First-principles data

We ran r²SCAN+rVV10 shifted to the HSE06 gap on K2NbI4Br2 (C2/m) and found that its real part of the refractive index for E ∥ b at 589 nm is 2.29, its refractive index at 589 nm at 14° to the c axis is 2.37 and its 589 nm refractive index along an indicatrix axis inclined at 56° to a is 2.56. We ran r2SCAN on Ba6Cu2Zn (Immm) and found that its total magnetic moment per atom is 0.01 μ_B/atom.